Computed values

Task: estimate the transition-state theory on r2SCAN+rVV10 result for the reaction O-H* + MoO2Br2 → O-MoO2Br* + HBr at a full inhibitor layer of (dimethylamino)trimethylsilane (bound by SiMe3(NMe2) + H* → SiC3H9* + C2H7N; 2.8 per nm²), less one molecule per cell, on a-SiO2 (4.1 OH/nm²) (1.45 nm² cell, gas at 10 Pa) (remark: not checked against measurements; one patch of a glass that a learned potential made; the slab has a lower form; with estimated vibrations).
Answer: log10 of the rate constant of desorption of the gaseous product in s⁻¹ (400 °C) 12.5 and log10 of the reaction probability per collision (400 °C) -6.2

Task: estimate the transition-state theory on r2SCAN+rVV10 result for the reaction C4H12NSi* + H2O → C4H13NOSi + H* at a full inhibitor layer of bis(dimethylamino)dimethylsilane (bound by SiMe2(NMe2)2 + H* → SiC4H12N* + C2H7N; 2.0 per nm²) on β-Si3N4(0001) with 6.0 OH/nm² and 6.0 NH/nm² (1.50 nm² cell, gas at 10 Pa) (remark: this method missed its lab check on layers' densities and losses; the slab has a lower form).
Answer: log10 of the rate constant of desorption of the gaseous product in s⁻¹ (250 °C) 9.4 and log10 of the reaction probability per collision (250 °C) -15.0

Q: What does transition-state theory on r2SCAN+rVV10 give for the reaction C2H5S* + H* → EtSH at a full inhibitor layer of ethanethiol (bound by EtSH + OH* → C2H5S* + H2O; 3.3 per nm²) on a-HfO2 (6.7 OH/nm²) (1.19 nm² cell) (remark: this method missed its lab check on layers' densities and losses; one patch of a glass that a learned potential made; the reference surface relaxed to a lower form)?
A: The log10 of the rate constant of desorption of the gaseous product in s⁻¹ (250 °C) is 3.4.